amorphous SiO2/HfO2 with an oxide layer of 75% U and 25% B
functional: r2SCAN
remark: a learned potential made the glass
ΔV$_T$: -0.336 V
increase in stack thickness: 3.64 Å
formation energy per cation from the crystalline oxide: 0.302 eV

film of SrAgP (10$\bar{1}$4) on titanium dioxide (100) [P4$_2$/mnm], coincidence cell 3
functional: r²SCAN+rVV10 with HSE06 band edges
VBM of the film relative to the substrate: 3.26 eV
CBM of the film relative to the substrate: 0.827 eV

aluminum fluoride (01$\bar{1}$2)/cubic carbon (100) interface
functional: r²SCAN+rVV10
work of separation per unit area: 0.424 J m⁻²
shortest interfacial contact distance: 2.54 Å
dipole potential step across the interface: 0.706 eV

platinum diselenide (0001)/MgAs$_4$ (100) interface
functional: r²SCAN+rVV10
shortest interfacial contact distance: 2.62 Å
dipole potential step across the interface: 0.291 eV

Bi$_2$TeO$_6$ (010)/tantalum(V) nitride (110) interface
functional: r²SCAN+rVV10
work of separation per unit area: 1.79 J m⁻²
shortest interfacial contact distance: 2.03 Å
dipole potential step across the interface: -0.634 eV

AgYTe$_2$ (101) with a titanium(III) oxide (11$\bar{2}$0) overlayer
functional: r²SCAN+rVV10 with HSE06 band edges
remark: this method failed a lab check: a barrier's change between two metals on one substrate
Schottky barrier to the conduction band: 0.493 eV
Schottky barrier to the valence band: 0.944 eV

P-3m1 CaMg2Sb2(0001) on R-3c GaF3(01-12), fit 2
functional: r²SCAN+rVV10
work of separation per unit area: 0.750 J m⁻²
shortest interfacial contact distance: 1.93 Å
dipole potential step across the interface: -2.35 eV

film of trigonal silicon nitride (10$\bar{1}$0) on Ba$_3$P$_{14}$ (010), coincidence cell 2
functional: r²SCAN+rVV10 with HSE06 band edges
VBM of the film relative to the substrate: -0.520 eV
CBM of the film relative to the substrate: 3.19 eV

Sr on amorphous HfSiO4
functional: r²SCAN with HSE06 band edges
remark: a learned potential made the glass; doubtful
Schottky barrier to the valence band: 5.15 eV

intermetallic MnNi$_5$ [Cmmm, #65]
functional: r2SCAN
first-step mass gain due to Al uptake: 5.2 %

Fm-3m Pt(111) on Pnma ScAlO3(100)
functional: r²SCAN+rVV10
shortest interfacial contact distance: 2.05 Å
dipole potential step across the interface: 1.25 eV

1L-SnSe$_2$ in contact with Td-MoTe$_2$
functional: r²SCAN+rVV10
ideal work of separation (unrelaxed): 0.247 J m⁻²
interface distance d: 3.45 Å
work function Φ of the contact: 4.67 eV
vacuum level change (sheet-covered minus bare surface): 0.573 eV

1L-Bi$_2$Te$_3$ in contact with niobium carbide (100)
functional: r²SCAN+rVV10
ideal work of separation (unrelaxed): 0.631 J m⁻²
interface distance d: 3.04 Å
work function Φ of the contact: 3.69 eV
vacuum level change (sheet-covered minus bare surface): 0.482 eV

Cu(111) on WO3(010) (monoclinic tungsten trioxide structure)
functional: r²SCAN+rVV10
interface spacing: 1.35 Å

P-3m1 CaMg2Bi2(0001) on I-42m Ag2BaGeS4(110)
functional: r²SCAN+rVV10
work of separation per unit area: 1.08 J m⁻²
shortest interfacial contact distance: 2.51 Å
dipole potential step across the interface: -0.0865 eV

P-3m1 SrZn2As2(0001) on R-3m KPrS2(0001)
functional: r²SCAN+rVV10 with HSE06 band edges
remark: 4f levels left out
VBM of the film relative to the substrate: 0.0515 eV
CBM of the film relative to the substrate: -1.94 eV

film of barium disilicate (100) on germanium selenide (100)
functional: r²SCAN+rVV10 with HSE06 band edges
VBM of the film relative to the substrate: -1.96 eV
CBM of the film relative to the substrate: 3.39 eV

lithium (100)/LaRh$_2$ (100) interface
functional: r²SCAN+rVV10
work of separation per unit area: 2.14 J m⁻²
shortest interfacial contact distance: 2.39 Å
work function of the film minus that of the substrate: -0.864 eV

2D heterostructure MoSSe/In2Se3-oct
functional: r²SCAN+rVV10
interlayer adhesion energy: 15.5 meV/Å²
interlayer separation: 3.49 Å
interlayer dipole step: -0.234 eV

hexagonal molybdenum ditelluride (0001) with a copper (100) overlayer
functional: r²SCAN+rVV10 with HSE06 band edges
remark: this method failed a lab check: a barrier's change between two metals on one substrate
Schottky barrier to the conduction band: 0.337 eV
Schottky barrier to the valence band: 0.872 eV

titanium nitride (100)/Ca$_4$Sb$_2$O (001) interface
functional: r²SCAN+rVV10
shortest interfacial contact distance: 2.67 Å
dipole potential step across the interface: -0.157 eV

distrontium silicide (001)/lead sulfide (100) interface
functional: r²SCAN+rVV10
work of separation per unit area: 1.01 J m⁻²
shortest interfacial contact distance: 2.83 Å
dipole potential step across the interface: -0.949 eV

P212121 BaSiO3(001) on I-42d AgGaSe2(101)
functional: r²SCAN+rVV10 with HSE06 band edges
VBM of the film relative to the substrate: -2.40 eV
CBM of the film relative to the substrate: 2.67 eV

film of cesium hexafluorogermanate (111) on strontium chloride (111), coincidence cell 2
functional: r²SCAN+rVV10 with HSE06 band edges
VBM of the film relative to the substrate: -1.77 eV
CBM of the film relative to the substrate: 0.373 eV

film of silicon carbide (100) [F$\bar{4}$3m] on InGaAs$_2$ (100) [zincblende (110)]
functional: r²SCAN+rVV10 with HSE06 band edges
VBM of the film relative to the substrate: -1.35 eV
CBM of the film relative to the substrate: 0.315 eV

Im-3m Li(100) on I4/mmm TaNi2(001)
functional: r²SCAN+rVV10
work of separation per unit area: 2.43 J m⁻²
shortest interfacial contact distance: 2.39 Å
work function of the film minus that of the substrate: -2.17 eV

R-3m Bi2Te3(0001) on P-3m1 La2O3(0001)
functional: r²SCAN+rVV10
work of separation per unit area: 0.301 J m⁻²
shortest interfacial contact distance: 3.22 Å
dipole potential step across the interface: 0.107 eV

potassium chloride (110) (rock salt structure)/tantalum (110) interface
functional: r²SCAN+rVV10
interface spacing: 1.98 Å

film of SrCaSi (001) on thallium tetrafluoroaluminate (001)
functional: r²SCAN+rVV10 with HSE06 band edges
VBM of the film relative to the substrate: 4.20 eV
CBM of the film relative to the substrate: -0.225 eV

1L-WSSe (S side down) in contact with gold (111)
functional: r²SCAN+rVV10 with HSE06 band edges
remark: this method failed a lab check: a barrier's change between two contacts, against spectra
Schottky barrier to the conduction band: 0.602 eV
Schottky barrier to the valence band: 1.33 eV

Si$_2$CN$_4$ (100)/lithium cobalt oxide (0001) interface
functional: r²SCAN+rVV10
work of separation per unit area: 1.21 J m⁻²
shortest interfacial contact distance: 1.72 Å
dipole potential step across the interface: 3.80 eV

film of lithium phosphate (100) on CaMg$_2$Bi$_2$ (10$\bar{1}$1)
functional: r²SCAN+rVV10 with HSE06 band edges
VBM of the film relative to the substrate: -5.20 eV
CBM of the film relative to the substrate: 2.19 eV